Computed values

rhombohedral RbScTe2 (space group R-3m)
functional: HSE06
a-axis lattice constant: 4.323 angstrom
c lattice constant: 25.34 angstrom
density: 4.684 g/cm3
mean distance to the closest neighbouring atom: 3.128 angstrom
min. internuclear distance: 2.963 angstrom

rhombohedral Mg2TiIn3S8 (space group R-3m), Ca_Mg center, 1/4 substitution
functional: PBEsol
a-axis lattice constant: 7.619 angstrom
c lattice constant: 18.50 angstrom
average distance from the dopant site to its 4 nearest neighbors: 2.605 angstrom
volumetric strain based on volume per atom: 2.491 %